First-principles data

gaseous SiH3(OH) (name: silanol) was studied in PBE0-D3(BJ)//ωB97X-D3(BJ) (remark: not checked against measurements), where its vertical ionization energy equals 11.24 eV and its adiabatic ionization energy equals 10.68 eV. the loss of H⁻ from RuH$_2$(PF$_3$)$_3$ on gas-phase electron attachment to leave neutral RuH(PF$_3$)$_3$ was studied in ωB97M-V//ωB97X-D3(BJ) (remark: not checked against measurements), where its thermochemical threshold energy at 0 K equals 2.36 eV.